First-principles data

Q: What does optB88-vdW//r2SCAN+rVV10 give for an inhibitor layer of (dimethylamino)trimethylsilane (bound by SiMe3(NMe2) → SiC5H14N* + ½ H2) on clean Cu(100) surface (1.01 nm² supercell) (remark: r2SCAN+rVV10 missed its lab check on layers' densities and losses)?
A: The reaction energy per added molecule (from 0 to 1 per nm²) is -0.24 eV.

Q: What does BEEF-vdW on rev-vdW-DF2 geometries give for an ordered monolayer of the carboxylic acid C5H10O2 (R-COOH → RCOO* + H*, R = butyl, H* on a surface anion) on clean (111) facet of Cu₂O (remark: not checked against measurements; a non-stoichiometric surface may be more stable; a small difference, which magnifies errors; at one density or more, not every molecule is bonded to the surface; at one density or more, protons moved, so the layer isn't quite the equation's product; at one density or more, includes a rearrangement of the surface)?
A: The reaction energy per added molecule (on going from 3.23 to 4.84 per nm², negative if favourable) is -0.9 eV.

Q: What does ωB97M-V//r2SCAN+rVV10 give for an inhibitor layer of benzotriazole (bound by benzotriazole + OH* → C6H4N3* + H2O) on methylated amorphous SiO₂ as a model for SiOCH, with 2.8 Si–CH₃ nm⁻² and 1.4 OH nm⁻² (1.45 nm² supercell) (remark: r2SCAN+rVV10 missed its lab check on layers' densities and losses; another form might fill its gaps; one patch of a glass that a learned potential made; the full layer is unfavourable at 200 °C and 100 Pa; the slab may have a lower form; this layer may not form)?
A: The reaction energy per added molecule (from 0 to 0.7 per nm²) is 0.31 eV and the reaction energy per added molecule (from 0.7 to 1.4 per nm²) is 1.56 eV.

Q: What does optB88-vdW on rev-vdW-DF2 geometries give for an ordered monolayer of the carboxylic acid C13H26O2 (R-COOH → RCOO* + ½ H2, R = dodecyl) on bare Ru(0001) surface (remark: not checked against measurements; a small difference, which magnifies errors)?
A: The reaction energy per added molecule (on going from 3.97 to 4.54 per nm², negative if favourable) is -3.5 eV and the reaction energy per added molecule (on going from 4.54 to 5.29 per nm², negative if favourable) is -1.8 eV.

Q: What does r2SCAN+rVV10 on rev-vdW-DF2 geometries give for an ordered monolayer of the sulfonic acid C6H6O3S (R-SO3H → RSO3* + H*, R = phenyl, H* on a surface anion) on pristine (1̄11) facet of monoclinic-phase HfO₂ (remark: not checked against measurements; a small difference, which magnifies errors)?
A: The reaction energy per added molecule (on going from 2.29 to 4.58 per nm², negative if favourable) is -1.9 eV.

Q: What does r2SCAN+rVV10 on rev-vdW-DF2 geometries give for an ordered monolayer of the sulfonic acid C18H38O3S (R-SO3H → RSO3* + ½ H2, R = octadecyl) on bare Mo(110) (remark: not checked against measurements; a small difference, which magnifies errors)?
A: The reaction energy per added molecule (on going from 3.58 to 4.09 per nm², negative if favourable) is -4.2 eV and the reaction energy per added molecule (on going from 4.09 to 4.77 per nm², negative if favourable) is -4.8 eV.

Q: What does HSE06-D3(BJ)//r2SCAN+rVV10 give for an inhibitor layer of (dimethylamino)dimethyl(octyl)silane (bound by SiMe2(nOct)(NMe2) + H* → SiC10H23* + C2H7N) on amorphous Al2O3 with 7.2 OH per nm² (1.11 nm² cell) (remark: r2SCAN+rVV10 missed its lab check on layers' densities and losses; one patch of a glass that a learned potential made; the slab has a lower form)?
A: The reaction energy per added molecule (from 0 to 0.9 per nm²) is -1.81 eV, the reaction energy per added molecule (from 0.9 to 1.8 per nm²) is -1.30 eV, the reaction energy per added molecule (from 1.8 to 2.7 per nm²) is -1.28 eV and the reaction energy per added molecule (from 2.7 to 3.6 per nm²) is -0.78 eV.

Q: What does RPBE//r2SCAN+rVV10 give for an inhibitor layer of ethanol (bound by EtOH → C2H5O* + ½ H2) on bare TiN(100) (1.78 nm² cell) (remark: r2SCAN+rVV10 missed its lab check on layers' densities and losses)?
A: The reaction energy per added molecule (from 0 to 0.6 per nm²) is -0.57 eV, the reaction energy per added molecule (from 0.6 to 1.1 per nm²) is -0.56 eV, the reaction energy per added molecule (from 1.1 to 2.2 per nm²) is -0.57 eV, the reaction energy per added molecule (from 3.9 to 4.5 per nm²) is -0.62 eV, the reaction energy per added molecule (from 4.5 to 5.6 per nm²) is -0.57 eV and the reaction energy per added molecule (from 5.6 to 6.2 per nm²) is 0.08 eV.

Q: What does r2SCAN+rVV10 on rev-vdW-DF2 geometries give for an ordered monolayer of the thiol C18H38S (R-SH → RS* + H*, R = octadecyl, H* on a surface anion) on bare rutile TiO2(110) (remark: not checked against measurements; sensitive to the slab's thickness; a small difference, which magnifies errors; at one density or more, not every molecule is bonded to the surface; at one density or more, protons moved, so the layer isn't quite the equation's product)?
A: The reaction energy per added molecule (on going from 3.49 to 5.23 per nm², negative if favourable) is -1.4 eV.

Q: What does BEEF-vdW on rev-vdW-DF2 geometries give for an ordered monolayer of the alkyne C6H10 (Si-H* + R-C≡CH → Si-CH=CHR*, R = butyl) on H–Si(111) (one H on each surface Si) (remark: not checked against measurements; a small difference, which magnifies errors)?
A: The reaction energy per added molecule (on going from 3.13 to 3.91 per nm², negative if favourable) is -2.4 eV and the reaction energy per added molecule (on going from 3.91 to 5.21 per nm², negative if favourable) is 0.0 eV.

Task: estimate the optB88-vdW//r2SCAN+rVV10 result for an inhibitor layer of butylphosphonic acid (bound by BuPO3H2 → PC4H10O3* + ½ H2) on bare W(110) (1.48 nm² cell) (remark: r2SCAN+rVV10 missed its lab check on layers' densities and losses; its electronic state is in doubt).
Answer: reaction energy per added molecule (from 4.7 to 5.4 per nm²) -2.50 eV and reaction energy per added molecule (from 5.4 to 6.1 per nm²) 0.07 eV